HSE06 on r2SCAN geometries gives an O atom (bonded to 2 In, 1 Ga and 1 Zn; 3.87 Å from the defect) at interstitial H (charge -1; as H on metal; nearest metals In at 1.9 Å, In at 2.0 Å, In at 3.6 Å, In at 3.7 Å and In at 3.7 Å) in amorphous InGaZnO4 of low density (5.53 g/cm³) (remark: such values missed their lab check; a learned potential made the glass; usually not the lowest form at this charge) a quadrupole coupling C_Q of ¹⁷O of -2.63 MHz.